According to r²SCAN, the 193Ir Mössbauer effect in Sr2IrPdIn4 intermetallic (No. 38) has an isomer shift against Ir metal (Ir) of 0.01 mm/s. At the r²SCAN level, the 193Ir Mössbauer effect in lanthanum rhodium iridium antimonide La2Rh3IrSb4 (No. 115) shows an isomer shift against Ir metal (Ir) of -0.95 mm/s. At the r²SCAN level, the 193Ir Mössbauer spectrum of ThIr2Zn2 (P4/mmm) shows an isomer shift against Ir metal (Ir) of 1.24 mm/s. According to r²SCAN, the 193Ir Mössbauer effect in iridium trioxide (No. 182) has an isomer shift against Ir metal (Ir) of 0.59 mm/s. According to r²SCAN, the 193Ir Mössbauer effect in Ca2Ir2Al3 intermetallic (No. 12) has an isomer shift against Ir metal (Ir) of 1.01 mm/s. According to r²SCAN, the 193Ir Mössbauer effect in Rh14IrZn intermetallic (No. 38) has an isomer shift against Ir metal (Ir) of 0.57 mm/s. According to r²SCAN, the 193Ir Mössbauer spectrum of CaNi4Ir2 (I4/mmm) has an isomer shift against Ir metal (Ir) of 1.33 mm/s. At the r²SCAN level, the 193Ir Mössbauer effect in Ti2Nb2Ir intermetallic (No. 139) shows an isomer shift against Ir metal (Ir) of 1.23 mm/s. At the r²SCAN level, the 193Ir Mössbauer spectrum of Sr2IrSn6 (Amm2) shows an isomer shift against Ir metal (Ir) of -0.32 mm/s. According to r²SCAN, the 193Ir Mössbauer effect in Nb2Ir2Au intermetallic (No. 127) has an isomer shift against Ir metal (Ir) of 1.68 mm/s. According to r²SCAN, the 193Ir Mössbauer effect in La4IrIn3 intermetallic (No. 123) has an isomer shift against Ir metal (Ir) of 2.22 mm/s. At the r²SCAN level, the 193Ir Mössbauer effect in ScIrGa2 intermetallic (No. 63) shows an isomer shift against Ir metal (Ir) of 0.61 mm/s. According to r²SCAN, the 193Ir Mössbauer effect in Zr2Mn3Ir intermetallic (No. 166) has an isomer shift against Ir metal (Ir) of 1.55 mm/s. At the r²SCAN level, the 193Ir Mössbauer spectrum of La3Ir2PdSn3 (P-62m) shows an isomer shift against Ir metal (Ir) of 0.88 mm/s. At the r²SCAN level, the 193Ir Mössbauer effect in CoGeIrO6 (No. 163) shows an isomer shift against Ir metal (Ir) of 0.57 mm/s. At the r²SCAN level, the 193Ir Mössbauer effect in palladium iridium fluoride PdIrF6 (No. 148) shows an isomer shift against Ir metal (Ir) of -1.72 mm/s.